{"compound": "single interstitial Zn atom in a-Cu50Zr50", "system": "largest interstitial voids as initial sites, relaxed, arithmetic mean over sites", "method": "DFT (r2SCAN)", "remark": "not checked against measurements; a learned potential made the glass; other atoms move most in some hops", "E_sol(TS) of the lowest-barrier hop, ref. bulk Zn [eV]": 0.65}
{"compound": "trivalent Si center back-bonded to two Si atoms and one O atom near the Si(001)/Al2O3 interface", "system": "0.6 Å into the Si from interface 1, the upper (001) face of Si against Al2O3, total charge 0, reaction: Si-H + NH3 → Si-NH2 + H2", "method": "hybrid DFT (HSE06)", "remark": "one path at one site in one model; the bonds that change differ from those named; the products have a lower arrangement; not checked against measurements", "final-state energy relative to the isolated neutral passivated site and gas-phase NH3 [eV]": 0.96}
{"compound": "C-type yttria", "system": "Co_{Y}, charge -2, spin 1, on the Y site with 6 O at a mean 2.28 Å, about C1 symmetry, nucleus: O with 4 Y at 2.24 to 2.30 Å, 3.74 Å from the atom with the most spin", "method": "DD-PBE0 on HSE06 geometries", "¹⁷O Fermi contact term [MHz]": 3.38, "anisotropic ¹⁷O hyperfine coupling constant b (A∥ = a + 2b) [MHz]": 0.56, "C_Q(¹⁷O) [MHz]": -0.76, "spin-up minus spin-down electron count in the atom's Voronoi cell [electrons]": -0.026}
{"compound": "anatase (titanium dioxide)", "system": "Zn_{Ti}, overall spin moment 1 μB when the defect charge is -1, 0 μB when it is -2", "method": "r2SCAN + one-dimensional multiphonon theory with HSE06 coupling", "remark": "one charge is never the lowest (negative U); other routes probably dominate; such values missed their lab check badly, and real capture can be far faster", "direct MPE electron capture cross section at room temperature (initial charge -1) [cm²]": 4.7e-21}
{"compound": "the gas-phase protolysis SiI(OCH3)3 + HI → SiI2(OCH3)2 + CH3OH", "method": "ωB97X-D3(BJ)", "new Si–I bond length in the first product [Å]": 2.42, "Mayer's bond order for the new silicon-iodine bond in the first-listed product": 1.14, "q_Hirshfeld(Si) in product 1 [e]": 0.38, "d(H–O) of the new bond in the second product [Å]": 0.96, "H–O Mayer bond order in the second product (new bond)": 0.98}
{"compound": "monoclinic hafnia", "system": "Sr_{Hf}, charge -1, spin 1/2, about C1 symmetry, nucleus: Hf with 7 O at 2.02 to 2.43 Å, 2.02 Å from the atom with the most spin", "method": "PBEsol on HSE06 geometries", "remark": "this charge is never the stable one; the isotropic part lacks core polarization", "isotropic hyperfine coupling constant of ¹⁷⁷Hf [MHz]": -16.7, "dipolar ¹⁷⁷Hf hyperfine coupling constant T (A∥ = a_iso + 2T) [MHz]": -0.70}
{"compound": "freestanding (100)-oriented film of rocksalt ZnO (Fm-3m, 8 cation layers thick)", "system": "(2×2) cell, 4 H2O(ads)/36 Å² on each side", "method": "r2SCAN+rVV10", "remark": "not checked against measurements", "d_1,2 (cation layers numbered from the surface, mean of both surfaces) [Å]": 2.266, "d_2,3 (cation layers numbered from the surface, mean of both surfaces) [Å]": 2.096, "d_3,4 (cation layers numbered from the surface, mean of both surfaces) [Å]": 2.139, "d_4,5 (cation layers numbered from the surface, mean of both surfaces) [Å]": 2.122}
{"compound": "beta-gallium(III) oxide", "space_group": "C2/m", "system": "nearest-neighbor Li_{Ga}–N_{O} pair, charge 0, spin 1/2, on the O site with 3 Ga at a mean 1.91 Å and the Ga site with 6 O at a mean 2.00 Å, about C1 symmetry, nucleus: Ga with 4 O at 1.80 to 1.96 Å, 2.78 Å from the atom with the most spin", "method": "DD-PBE0 on HSE06 geometries", "⁶⁹Ga quadrupolar coupling constant C_Q [MHz]": 45.7, "spin-up minus spin-down electron count in the atom's Voronoi cell [electrons]": 0.000}